Simulation summary

According to r2SCAN meta-GGA, SrNi2Rh (R-3m) has a colour parameter L* of 80, a CIELAB a* of 1, a CIE 1976 b* coordinate of 3 and a CIELAB chroma of 3.